{"formula": "SrBi2O4", "sg": "C2/m", "case": "Na substituting for Sr, 1 in 4", "xc": "rev-vdW-DF2", "remark": "doubtful: it includes the strain energy of another functional's geometry", "substitution energy [eV]": 4.89}
{"formula": "MnIn2S2Se2", "sg": "Cm", "case": "Bi-for-Mn substitution, 1 in 4", "xc": "PET-OMat-S (machine-learned potential)", "remark": "doubtful", "substitution energy [eV]": 0.66}
{"formula": "Ta3Nb4", "sg": "I4/mmm", "case": "Mo substituting for Ta (site 1 of 2), 1 in 15", "xc": "HSE06", "substitution energy [eV]": -0.33}
{"formula": "Al4NP3", "sg": "Amm2", "case": "Pb substituting for Al (next to 4 P), 1 in 24", "xc": "r2SCAN+SOC", "remark": "doubtful", "substitution energy [eV]": 3.02}
{"formula": "Ca2Ir4NiP3", "sg": "P-4m2", "case": "Cu-for-Ir substitution (site 3 of 3), 1 in 12", "xc": "BEEF-vdW", "remark": "doubtful: it includes the strain energy of another functional's geometry", "substitution energy [eV]": 0.32}
{"formula": "As2Se3", "sg": "C2/m", "case": "Ti-for-As substitution (3-fold site), 1 in 12", "xc": "r2SCAN+rVV10", "substitution energy [eV]": -2.22}
{"formula": "RbBrCl2", "sg": "R-3m", "case": "I-for-Br substitution, 1 in 12", "xc": "LDA", "remark": "doubtful: it includes the strain energy of another functional's geometry", "substitution energy [eV]": -0.15}
{"formula": "FePt3", "sg": "P4/mmm", "case": "Zn substituting for Pt (site 2 of 2), 1 in 24", "xc": "r2SCAN", "substitution energy [eV]": -0.59}
{"formula": "Sr2CaPbSe4", "sg": "P2/m", "case": "Al substituting for Pb, 1 in 4", "xc": "TM", "remark": "doubtful: it includes the strain energy of another functional's geometry", "substitution energy [eV]": 1.36}
{"formula": "Ti3AlC", "sg": "C2/m", "case": "Au substituting for Ti, 1 in 21", "xc": "SG4", "remark": "doubtful: it includes the strain energy of another functional's geometry", "substitution energy [eV]": 2.07}
{"formula": "NbCoB2", "sg": "Pnma", "case": "Rh-for-Co substitution, 1 in 8", "xc": "HSE06", "substitution energy [eV]": -0.17}
{"formula": "Cu3AsS4", "sg": "I-42m", "case": "Ni-for-Cu substitution (site 1 of 2), 1 in 15", "xc": "MACE-MPA-0 (machine-learned potential)", "substitution energy [eV]": 0.15}